First-principles data

At the r2SCAN level, Y6MgAg5 in Immm shows an interband contribution to ε2 at 3 eV of 7.0 and an interband contribution to ε2 at 5 eV of 5.2.
At the HSE06 level, CaAl2SiO6 in C2 shows a calculated smallest valence-to-conduction band separation at the same k-point of 6.57 eV and a calculated electronic band gap Eg with SOC included of 6.53 eV.
At the r2SCAN level, Sr2NiFeO6 in Fm-3m shows a Curie temperature (Tc) of 643 K, a magnetic transition temperature (MFA) of 745 K, a Curie-Weiss temperature θCW of 745 K and a magnon bandwidth of 120 meV.
At the r2SCAN level, MgPd2Zn2 in C2/m shows an E_f of -0.52 eV atom⁻¹.